[GFN1-xTB (tight binding)] Mo2Si5C7 [No. 160]: density of states within about 0.4 eV of the Fermi energy = 0.291 states/eV per atom
[PBE] Ir3TiO8 [No. 65]: density of states within about 0.4 eV of the Fermi energy = 0.411 states/eV per atom
[PBE] V5B2Si [No. 140]: density of states within about 0.4 eV of the Fermi energy = 0.455 states/eV per atom
[LDA] ScRe6Ge6 [P6/mmm], on the lattice of ScMn6Ge6: density of states within about 0.4 eV of the Fermi energy = 0.585 states/eV per atom
[PBE] Ni2Si [Pnma], +3% biaxial strain in the (001) plane: density of states within about 0.4 eV of the Fermi energy = 0.429 states/eV per atom
[r²SCAN] Sn4InPdAu2 [No. 31], at 0.5 GPa: density of states within about 0.4 eV of the Fermi energy = 0.379 states/eV per atom
[LDA] MnS2 [Fd-3m]: density of states within about 0.4 eV of the Fermi energy = 0.399 states/eV per atom, near-E_F spin polarization = -7.35 %, maximum site-projected spin moment = 2.943 Bohr magnetons; vs lab value: MnS2 (pyrite, Pa-3): ordered moment 5 μB (for Mn)
[PBE] NiRuHf2 [No. 139]: density of states within about 0.4 eV of the Fermi energy = 0.781 states/eV per atom
[PBE] SnCuNi2 [No. 221]: density of states within about 0.4 eV of the Fermi energy = 0.609 states/eV per atom, ΔE relative to the Fm-3m configuration = 106.6 meV per atom
[LDA] RuMoNb2Ta2N6 [No. 174]: density of states within about 0.4 eV of the Fermi energy = 0.557 states/eV per atom
[PBE] Ru3LaGeSi [No. 194]: density of states within about 0.4 eV of the Fermi energy = 0.868 states/eV per atom
[PBE] Zr2Hf4CN5 [No. 8]: density of states within about 0.4 eV of the Fermi energy = 0.275 states/eV per atom
[r²SCAN] Ti4GeSi7 [No. 5], +3% uniaxial strain along [001] (remark: doubtful: the average over energy may be far from the value at the Fermi level itself, and can even change the other way): density of states within about 0.4 eV of the Fermi energy = 0.333 states/eV per atom
[LDA] Mo3TaS8 [No. 44], -1.5% biaxial strain in the (010) plane: density of states within about 0.4 eV of the Fermi energy = 0.280 states/eV per atom
[PBEsol] MnCuAlSn [P4mm], +3.6% biaxial strain in the (001) plane: density of states within about 0.4 eV of the Fermi energy = 0.670 states/eV per atom, maximum site-projected spin moment = 2.305 Bohr magnetons, strain energy E_s = 7.900 meV per atom, mean in-plane stress σ_∥ (positive = tensile) = 1.666 GPa
[PBEsol] WTa5C2N4 [No. 8]: density of states within about 0.4 eV of the Fermi energy = 0.148 states/eV per atom